First-principles data

compound; case; theory; remark; result
MeSO3H adsorbed on hydroxylated monoclinic ZrO2(-111), with 4.5 bridging OH per nm²; non-dissociative adsorption, θ = 0.75 nm⁻²; ωB97M-V//r2SCAN+rVV10; "not checked against measurements; at best metastable, as a reacted form is lower in r2SCAN+rVV10; a bond of the surface opens"; E_slab+ads − E_slab − E_ads,free -1.24 eV
Hf(NMe2)4 adsorbed on hydroxylated monoclinic HfO2(001), with 7.6 bridging OH per nm²; non-dissociative adsorption, θ = 0.95 nm⁻²; rev-vdW-DF2//r2SCAN+rVV10; "not checked against measurements; at best metastable, as a reacted form is lower in r2SCAN+rVV10"; E_slab+ads − E_slab − E_ads,free -1.74 eV
HCl on α-quartz SiO2(0001) with a surface F density of 9.7 nm⁻²; non-dissociative adsorption, θ = 0.70 nm⁻²; RPBE-D3//r2SCAN+rVV10; not checked against measurements; E_slab+ads − E_slab − E_ads,free -0.16 eV
W(CO)6 adsorbed on bare CoSi2(111), ending in a Si-Co-Si trilayer; coverage 0.91 per nm², intact; r2SCAN+rVV10; "not checked against measurements; partly dissociated, with a bond stretched by over 18%; at best metastable, as a reacted form is lower in r2SCAN+rVV10"; E_slab+ads − E_slab − E_ads,free -0.95 eV
NiF2* on the Ni-terminated δ-Ni2Si(100) surface (axes b < a < c); -; r2SCAN+rVV10//rev-vdW-DF2; "the same calculation in rev-vdW-DF2 missed its lab check; a pose with a barely broken bond is lower; some starts fell apart, so it may be short-lived"; "chemisorption or physisorption energy (negative if bound) -2.82 eV; formation energy referenced to solid Ni and gas-phase HF and H2 -0.61 eV"
H2S on fluorinated alpha-Al2O3(0001) with 15.3 bridge-bonded F per nm²; non-dissociative adsorption, θ = 0.73 nm⁻²; HSE06-D3//r2SCAN+rVV10; not checked against measurements; E_slab+ads − E_slab − E_ads,free -0.20 eV
H adatom on F-terminated Si(111), each top Si atom bearing one F; coverage of 0.87 × 10¹⁴ cm⁻²; rev-vdW-DF2//r2SCAN+rVV10; "not checked against measurements; an idealized termination; a bond of the surface opens"; "E_slab+ads − E_slab − E_ads,free -1.08 eV; E_ad referenced to 0.5 H2 1.35 eV"
MoCl5 on Si-terminated tetragonal MoSi2(112) with 16.9 preadsorbed Si atoms/nm²; surface cell area 1.24 nm²; optB88-vdW//rev-vdW-DF2; "the same calculation in rev-vdW-DF2 missed its lab check on clean surfaces; the surface itself rearranges; the layer rearranges into a lower form than its reference; the layer has a lower arrangement that the search missed"; chemisorption or physisorption energy (negative if bound) -3.18 eV
Hf(NEtMe)4 adsorbed on 4H-SiC(0001), with one OH on each top Si atom; coverage 0.56 per nm², intact; RPBE-D3//r2SCAN+rVV10; "not checked against measurements; an idealized termination"; E_slab+ads − E_slab − E_ads,free -0.72 eV
adsorbed S atom on the bare (111) surface of copper; coverage of 1.14 × 10¹⁴ cm⁻²; vdW-DF2; the same calculation in r2SCAN+rVV10 missed its lab check; E_slab+ads − E_slab − E_ads,free -3.79 eV
AlCl3 on an AlN(0001) slab with OH on three out of four top Al atoms and H2O on the others; non-dissociative adsorption, θ = 1.00 nm⁻²; rev-vdW-DF2//r2SCAN+rVV10; "not checked against measurements; the slab has an unscreened polarization field; counts from the monomer, though the vapour can be largely dimers; the surface is metastable, as it has a lower form; a bond of the surface opens"; E_slab+ads − E_slab − E_ads,free -2.59 eV
GaMe3 adsorbed on hydroxylated anatase TiO2(001), with 4.7 terminal OH per nm²; coverage 0.78 per nm², intact; RPA@PBEsol//r2SCAN+rVV10; "not checked against measurements; the real surface's reconstruction is left out"; E_slab+ads − E_slab − E_ads,free -0.78 eV
(CH3)2NNH2/Rh(111); -; r2SCAN+rVV10//rev-vdW-DF2; "the same calculation in rev-vdW-DF2 missed its lab check; the slab's lower magnetic state isn't used"; "chemisorption or physisorption energy (negative if bound) -1.99 eV; formation energy taking CH4(g), NH3(g) and H2(g) as reference states 1.76 eV"
BuSH adsorbed on Mo(110), with half a layer of O in threefold hollows (2×1); non-dissociative adsorption, θ = 0.89 nm⁻²; r2SCAN+rVV10; "not checked against measurements; at best metastable, as a reacted form is lower in r2SCAN+rVV10"; E_slab+ads − E_slab − E_ads,free -1.45 eV
Si2H6 coadsorbed with acac on Ir(111) (acac preadsorbed at 3.1 nm⁻²); 1.61 nm² cell, acac: acetylacetonate; RPBE//rev-vdW-DF2; "the same calculation in rev-vdW-DF2 missed its lab check on clean surfaces; it may split as it lands; the layer has a lower arrangement that the search missed; the search may have missed a lower arrangement of the layer"; chemisorption or physisorption energy (negative if bound) 0.26 eV
SOCl2 adsorbed on single-layer MoS2 without a substrate; non-dissociative adsorption, θ = 0.72 nm⁻²; r2SCAN+rVV10; not checked against measurements; E_slab+ads − E_slab − E_ads,free -0.36 eV
adsorbed TMA on the clean In0.5Ga0.5As (110) facet; non-dissociative adsorption, θ = 0.69 nm⁻²; RPA+rSE@PBEsol//r2SCAN+rVV10; "not checked against measurements; the alloy is an ordered stand-in; counts from the monomer, though the vapour can be largely dimers"; E_slab+ads − E_slab − E_ads,free -1.19 eV
HMe-amd adsorbed on Si-terminated MnP-type RhSi(011) (axes b < a < c); HMe-amd: N,N'-dimethylacetamidine; rev-vdW-DF2; this method missed its lab check; "chemisorption or physisorption energy (negative if bound) -2.08 eV; formation energy taking CH4(g), NH3(g) and H2(g) as reference states 2.46 eV"
Ru(C2H5)Cp(CO)2 adsorbed on Ru(0001) precovered with 5.0 O per nm²; surface cell area 1.59 nm²; r2SCAN+rVV10//rev-vdW-DF2; the same calculation in rev-vdW-DF2 missed its lab check on clean surfaces; "chemisorption or physisorption energy (negative if bound) -2.60 eV; adsorption energy penalty vs. the clean surface (positive = weaker binding) 0.71 eV"
AlH(CH3)2 adsorbed on Al-terminated θ-CuAl2(001) precovered with 6.8 CH3 per nm²; 1.46 nm² cell; RPBE//rev-vdW-DF2; "the same calculation in rev-vdW-DF2 missed its lab check on clean surfaces; the surface itself rearranges; the layer rearranges into a higher form than its reference, and a lower one may exist"; "chemisorption or physisorption energy (negative if bound) 0.57 eV; adsorption energy penalty vs. the clean surface (positive = weaker binding) 1.54 eV"
Al(Me-amd)(CH3)2 adsorbed on Co(0001); Me-amd: N,N'-dimethylacetamidinate; r2SCAN+rVV10//rev-vdW-DF2; the same calculation in rev-vdW-DF2 missed its lab check; "chemisorption or physisorption energy (negative if bound) -1.90 eV; formation energy referenced to solid Al and gas-phase CH4, NH3 and H2 3.36 eV"
W(CO)6 adsorbed on W(110); -; RPBE//rev-vdW-DF2; the same calculation in rev-vdW-DF2 missed its lab check; "chemisorption or physisorption energy (negative if bound) 0.35 eV; formation energy referenced to solid W and gas-phase CH4, H2O and H2 12.25 eV"
HfCl4 adsorbate on a clean GaP(110) substrate; non-dissociative adsorption, θ = 0.80 nm⁻²; rev-vdW-DF2//r2SCAN+rVV10; the same calculation in r2SCAN+rVV10 missed its lab check; E_slab+ads − E_slab − E_ads,free -1.19 eV
H2O on β-Si3N4(10-10) with surface coverages of 4.5 NH2/nm² and 4.5 NH/nm²; non-dissociative adsorption, θ = 0.76 nm⁻²; rev-vdW-DF2//r2SCAN+rVV10; not checked against measurements; E_slab+ads − E_slab − E_ads,free -0.57 eV